With GGA-PBEsol, we obtain for MoHf$_4$Si$_3$ [I4/mcm, No. 140] a near-Fermi-level density of states (DOS, window half-width ≈ 0.4 eV) of 0.545 states/eV per atom.
Calculations on Li3ScAs2 [P-3m1] with GGA-PBEsol yield an incompressibility of 61 GPa.
Calculations on Ag3AuCd2O8 [P-1] (-1.2% biaxial strain in the (010) plane) with r²SCAN yield a longest Ag bond length in the first coordination shell of 2.011 Å and an ε$_{zz}$ (z normal to the (010) plane) of 1.248 %.
Calculations on Ta3Ru4Cu [Pmmm] (-2% uniaxial strain along [001]) with r²SCAN yield an atomic volume of 15 Å^3/atom.
With GGA-PBEsol, we obtain for SnGe$_2$C$_3$Si$_2$ [P1, No. 1] (+1.2% (001) biaxial strain) an E$_{strain}$ of 2.982 meV/atom and a mean biaxial stress (tension positive) of 2.853 GPa.
Calculations on Co$_2$TiHfGe$_4$ [P4mm, No. 99] with GGA-PBEsol yield an incompressibility of 143 GPa.
Calculations on Fe$_2$Sr$_3$O$_4$I$_2$ [I4/mmm, No. 139] with GGA-PBEsol yield a theoretical bandgap of 0.0 eV.
With MGGAC, we obtain for Sn3SeSTe [C2/c] (at the lattice parameters of Pb3SeSTe) a theoretical bandgap of 0.0 eV.